At the r2SCAN level, CaSnS₃ [R-3] shows an electron eff. mass (ab plane) of 1.2 m_0 and a c-axis electron effective mass of 1.1 m_0.
According to r2SCAN+rVV10, NaPuCl4 [P4/mmm] has an electron eff. mass (ab plane) of 9.5 m_0.
According to r2SCAN+rVV10, C15H8O4 [P-1] has an electron effective mass m* parallel to the reciprocal axis b* of 1.7 m_0, a me* at 3° from a of 2.2 m_0 and an electron effective mass at 2° from c* of 28 m_0.
At the r2SCAN+U level, LiWP2O7 [P21] shows an electron effective mass me* at 4° to [101] of 0.50 m_0, an electron m* (∥ b) of 0.52 m_0 and an electron effective mass me* at 17° to [10−1] of 0.54 m_0.
At the r2SCAN+rVV10 level, CsRuSe2 [C2/c] shows an electron m* (∥ b) of 2.6 m_0, a me* at 12° from a of 3.3 m_0 and an electron effective mass at 12° from c* of 4.2 m_0.
At the r2SCAN+U+rVV10 level, RbLiMnCl₄ [P2₁/m] shows an electron m* (∥ b) of 2.8 m_0 and an electron effective mass me* along the a direction of 7.3 m_0.
According to r2SCAN, SrTiF₆ [R-3] has an electron eff. mass (ab plane) of 21 m_0 and a c-axis electron effective mass of 16 m_0.
At the r2SCAN+rVV10 level, CsNa₂AgCl₄ [Cmcm] shows an electron effective mass me* along the a direction of 0.42 m_0, an electron m* (∥ b) of 0.47 m_0 and a c-axis electron effective mass of 0.50 m_0.
At the r2SCAN+rVV10 level, C₂₄H₂₂N₈O₈Zn [P-1] shows a me* at 7° from a of 3.3 m_0, a conduction-band effective mass at 11° from the c axis of 8.9 m_0 and a conduction-band effective mass 10° off the ac-plane normal of 18 m_0.
At the r2SCAN level, AgGeTaO₅ [C2/c] shows an electron effective mass at 3° from c* of 0.53 m_0, an electron m* (∥ b) of 0.65 m_0 and a me* at 3° from a of 1.0 m_0.
According to r2SCAN, Ag₂GeSiS₄ [Pmn2₁] has a c-axis electron effective mass of 0.41 m_0, an electron effective mass me* along the a direction of 0.69 m_0 and an electron m* (∥ b) of 2.7 m_0.
According to r2SCAN, barite-type CaSO₄ [Pnma] has an electron m* (∥ b) of 0.64 m_0, an electron effective mass me* along the a direction of 0.82 m_0 and a c-axis electron effective mass of 1.1 m_0.
According to r2SCAN+rVV10, C₁₃H₁₄N₂O₃ [P-1] has a me* at 3° from a of 6.4 m_0 and a conduction-band effective mass at 3° from the c axis of 33 m_0.
At the r2SCAN+U level, Cu₃TiO₄ [P2₁/c] shows a conduction-band effective mass at 10° from the c axis of 3.7 m_0, an electron m* (∥ b) of 8.8 m_0 and an electron effective mass at 10° from the normal to the bc plane of 31 m_0.
According to r2SCAN+U, Cs2Cu3NiF10 [P-1] has a conduction-band effective mass at 20° from the c axis of 4.1 m_0, an electron effective mass at 19° from the normal to the bc plane of 4.9 m_0 and an electron effective mass me* (16° off the b-axis) of 17 m_0.
According to r2SCAN+rVV10, AlRhCl₆ [C2] has an electron effective mass me* at 4° to [101] of 2.2 m_0, an electron m* (∥ b) of 5.5 m_0 and an electron effective mass me* at 6° to [10−1] of 22 m_0.
At the r2SCAN+U+rVV10 level, K₂VBr₄F₂ [I4/mmm] shows an electron eff. mass (ab plane) of 19 m_0 and a c-axis electron effective mass of 16 m_0.
According to r2SCAN+rVV10, C₃H₇ClOSn [P2₁/c] has a c-axis electron effective mass of 0.84 m_0 and an electron m* (∥ b) of 1.2 m_0.
According to r2SCAN, Rb₂SeOF₄ [Cmcm] has an electron effective mass me* along the a direction of 1.6 m_0, a c-axis electron effective mass of 4.7 m_0 and an electron m* (∥ b) of 22 m_0.
According to r2SCAN, Gd2Cu2O2TeS [P4mm] has an electron eff. mass (ab plane) of 0.41 m_0 and a c-axis electron effective mass of 0.74 m_0.
At the r2SCAN level, CsHSeO₃ [P-1] shows an electron effective mass at 18° from c* of 0.90 m_0, an electron effective mass me* (16° off the b-axis) of 2.1 m_0 and an electron effective mass at 9° from the normal to the bc plane of 16 m_0.
According to r2SCAN+rVV10, CuMgInTe3 [Cm] has an electron m* (∥ b) of 0.13 m_0, a c-axis electron effective mass of 0.13 m_0 and an electron effective mass m* parallel to the reciprocal axis a* of 0.16 m_0.
According to r2SCAN, CaF₂ [P-62m] has an electron eff. mass (ab plane) of 0.96 m_0 and a c-axis electron effective mass of 0.61 m_0.
At the r2SCAN+rVV10 level, CsCuRhBr₆ [C2] shows an electron effective mass at 12° from the normal to the bc plane of 6.1 m_0, a conduction-band effective mass at 12° from the c axis of 9.9 m_0 and an electron m* (∥ b) of 18 m_0.